DFT results

Within PBE, hexagonal ReSeS [P-6m2] is found to have a density of states within about 0.4 eV of the Fermi level of 0.719 states/eV per atom. Within PBE, HfZrTa2O8 [Pm] is found to have a density of states within about 0.4 eV of the Fermi level of 0.389 states/eV per atom. monoclinic TaNb5As3P3 [Cm] (shear strain of +2.4% between the [010] and [001] directions) was studied in PBE, where its density of states within about 0.4 eV of the Fermi level equals 0.284 states/eV per atom. Within PBE, hexagonal TaMo2C3 [P-6m2] (uniaxial [0001] strain of +0.8%) is found to have a density of states within about 0.4 eV of the Fermi level of 0.404 states/eV per atom, an energy relative to the unstrained cell of 1.531 meV/atom and a uniaxial stress, positive in tension of 5.778 GPa. Within LDA, orthorhombic WTaAl4 [Imma] is found to have a density of states within about 0.4 eV of the Fermi level of 0.565 states/eV per atom. orthorhombic Co3NiSi8 [Pmmm] was studied in PBE, where its density of states within about 0.4 eV of the Fermi level equals 0.277 states/eV per atom. monoclinic RhBi2 [P21/c] was studied in PBEsol, where its density of states within about 0.4 eV of the Fermi level equals 0.351 states/eV per atom. hexagonal Rh5B4 [P63/mmc] was studied in r²SCAN, where its density of states within about 0.4 eV of the Fermi level equals 0.315 states/eV per atom. Within PBE, rhombohedral La3Ir8Ag [R3m] (under biaxial strain of +1.5% in the (0001) plane) is found to have a density of states within about 0.4 eV of the Fermi level of 0.776 states/eV per atom. orthorhombic NbPt2Al3 [Pmc21] was studied in LDA, where its density of states within about 0.4 eV of the Fermi level equals 0.448 states/eV per atom. Within r²SCAN, rhombohedral Ga4Al3N3As4 [R3m] is found to have a density of states within about 0.4 eV of the Fermi level of 0.092 states/eV per atom. trigonal VW2CN2 [P3m1] (at 2 GPa) was studied in r²SCAN, where its density of states within about 0.4 eV of the Fermi level equals 0.531 states/eV per atom.